| Crystal | Symmetry | Case | lab value | Functional | Remark | Result |
|---|---|---|---|---|---|---|
| B3PAsSb | Cm | +0.8% uniaxial strain along [100] | - | DFT (r2SCAN) | - | lattice constant a 11.47 Å; b-axis lattice constant 3.425 Å; length of lattice vector c 4.868 Å; density ρ 5.003 g/cm^3; nearest-neighbor distance averaged over all atoms 2.035 Å; minimum first-shell distance around Sb 2.214 Å |
| SnO2 | Pbca | - | SnO2 (P42/mnm): band gap = 3.6 eV (n-type) | HISS | - | computed energy band gap 4.20 eV |
| Bi2Ag2O2SSe | P4mm | - | - | BEEF-vdW | - | atomic volume 19.4 Å^3/atom |
| EuOH | R-3m | - | - | hybrid DFT (HSE06) | - | atomic volume 13.4 Å^3/atom |
| CaPbHfZrO6 | Cm | - | - | DFT (r2SCAN) | doubtful: the cell and its end members may not have kept one structure | enthalpy of mixing ΔH_mix from the Imm2 end members CaPbHf2O6 and CaPbZr2O6 0.093 meV atom⁻¹ |
| Zr3HfN | Pm-3m | - | - | DFT (PBEsol) | without LO-TO splitting | maximum zone-center phonon frequency (no LO-TO splitting) 502 1/cm |
| PtKRbC2 | P3m1 | - | - | DFT (PBEsol) | - | formation energy per atom -0.02 eV atom⁻¹ |
| Ga2B2As3Sb | Cm | - | - | DFT (PBEsol) | - | bulk modulus K 87 GPa |
| Pt3CaB | P-6m2 | - | - | OFR2 | - | N(E) within ~0.2 eV of E_F 0.146 states/eV per atom |
| AuNb6Ta | Pm-3 | - | - | hybrid DFT (HSE06) | - | lowest ω_opt(Γ) (< 0 if imaginary) 99.50 1/cm |
| MnAgZnIn | P4mm | -0.75% uniaxial strain along [110] | - | hybrid DFT (HSE06) | doubtful: it relaxed to a cell whose proportions differ from the given one's by over 8% | atomic volume 17.8 Å^3/atom |
| Cu2InGaSe2S2 | Fmm2 | -1.5% uniaxial strain along [010] | - | DFT (r2SCAN) | - | elastic strain energy 1.460 meV atom⁻¹; stress along the uniaxial loading direction (positive for tension) -1.458 GPa |
| Zn2Cd2S3Se | R3m | - | - | DFT (PBEsol) | doubtful | static relative permittivity 10.0 |
| CoCu4In | F-43m | - | - | PET-OMat-S (machine-learned potential) | not the ground state | bulk modulus K 119 GPa |
| TlCaO6I | P312 | - | - | DFT (r2SCAN) | without LO-TO splitting | maximum zone-center phonon frequency (no LO-TO splitting) 692 1/cm |
| Ga2AuLa3 | P4/mmm | -2.25% biaxial strain in the (001) plane, other dimensions held | - | WC | - | computed energy band gap 0.00 eV |
| Hf2O | P4_2/mnm | - | - | OFR2 | - | N(E) within ~0.2 eV of E_F 0.425 states/eV per atom |
| Ni3W | R-3m | - | - | DFT (LDA) | - | magnetic moment per atom 0.00 μ_B/atom |
| SnLiKS2 | C2/m | - | - | MS2 | doubtful: it includes the strain energy of another functional's geometry | formation energy per atom -1.03 eV atom⁻¹ |
| VNbTa4C3 | P3m1 | - | - | MACE-MPA-0 (machine-learned potential) | - | single-crystal elastic constant C44 77.59 GPa; Voigt-Reuss-Hill Poisson ratio ν_VRH 0.321; isotropic aggregate V_P 5.692 km/s; polycrystalline transverse sound velocity 2.921 km/s; Debye temperature Θ_D from the average sound velocity 409.6 K |
| AgIrCaBaN | Imma | -0.5% biaxial strain in the (001) plane | - | HISS+SOC | - | atomic volume 22.5 Å^3/atom |
| Ir5Fe | Cmmm | +1.2% uniaxial strain along [100] | - | DFT (LDA) | - | magnetic moment per atom 0.00 μ_B/atom |
| V2HfS6 | P-31m | - | - | r²SCAN+D3(BJ) | - | N(E) within ~0.2 eV of E_F 0.529 states/eV per atom; near-E_F spin polarization 97.63 %; largest local spin magnetic moment μ_spin 1.144 μ_B |
| CoFe3Sc6Mg2 | I4mm | - | - | DFT (r2SCAN) | doubtful: the cells may be in different spin or electronic states, so their differences needn't come from the stated change | N(E) within ~0.4 eV of E_F 0.635 states/eV per atom; highest Gamma-point phonon wavenumber of the calculated cell 317.6 1/cm; enthalpy of mixing ΔH_mix from the P4/mmm end members MgSc3Co2 and MgSc3Fe2 5.422 meV atom⁻¹ |